Computed values

Mg6FeCoC8 (P-1, triclinic) by PET-OMat-S (machine-learned potential) => polycrystalline shear modulus in the Voigt-Reuss-Hill approximation 50.69 GPa, polycrystalline Young's modulus (Hill) 123.7 GPa, ν_VRH 0.221, polycrystalline P-wave velocity 6.684 km/s, transverse elastic wave velocity in the polycrystal 4.003 km/s, Debye temperature Θ_D from the average sound velocity 580.8 K
NbCo2B4 (Immm, orthorhombic), on the lattice of CrCo2B4 by PET-OMat-S (machine-learned potential) => polycrystalline shear modulus in the Voigt-Reuss-Hill approximation 231.2 GPa, polycrystalline Young's modulus (Hill) 592.2 GPa, ν_VRH 0.281, polycrystalline P-wave velocity 9.826 km/s, transverse elastic wave velocity in the polycrystal 5.424 km/s, Debye temperature Θ_D from the average sound velocity 912.5 K